| Formula | Symmetry | System | Theory | Remark | Work function [eV] |
|---|---|---|---|---|---|
| Ta2InSe2S2 | Imm2 | (100) surface, 8.5 Å film | PBEsol | - | 4.12 |
| TaWC₂ | - | (112̄0)-oriented film, thickness t ≈ 7 Å | HISS | - | 4.51 |
| VTiSi₄(110) | F222, No. 22 | film thickness 8.1 Å | PBEsol | - | 4.19 |
| Hf₃TaSe₈ | - | neutral selenium vacancy defect (Vac_{Se}) (site 4 of 4) in a sheet, cell size N_atoms = 36 | PBEsol | - | 5.01 |
| MgScS₂(112̄0) | R3̄m, No. 166 | film thickness 7.2 Å | HSE06 | - | 2.89 |
| ordered In₀.₆Ga₀.₄Te(110) | I4/mmm, No. 139 | film thickness 9.1 Å | r²SCAN+SOC | - | 4.66 |
| BaMgAu₂Zn₂(101̄0) | P3̄m1, No. 164 | film thickness 11.7 Å | PBEsol | - | 4.08 |
| LaZn2As2 | - | (10-11) film, about 10 Å thick (on the ordered crystal's own axes), with Li for the outermost Zn | r2SCAN | - | 2.49 |
| Hf₂CN(100) | P4/nmm, No. 129 | film thickness 4.8 Å | HSE06 | - | 3.35 |
| Pd₈Cu₃(100) | C2/m, No. 12 | film thickness 8.3 Å | OFR2 | - | 4.89 |
| CaCoSi(100) | P4/nmm, No. 129 | film thickness 13.5 Å | LDA | - | 3.54 |
| SrNi₂Ge(112̄0) | R3̄m, No. 166 | film thickness 4.1 Å | r2SCAN | - | 3.37 |
| Zr₂TiMoSe₈ | C2/m, No. 12 | two-dimensional crystal, 2-layer slab | rVV10 | - | 5.37 |
| Y₄CSn₂(100) | I4/mmm, No. 139 | film thickness 11.8 Å | PBEsol | - | 3.34 |
| In₃BiSe(100) | P2₁/m, No. 11 | film thickness 13.0 Å | HLE17 | doubtful | 5.24 |
| Ir₃Cu₄Al₃(100) | P2/m, No. 10 | film thickness 22.5 Å | r²SCAN+SOC | doubtful: the cells may differ in a second way, such as a distortion that only some of them made, so their differences needn't come from the stated change | 4.61 |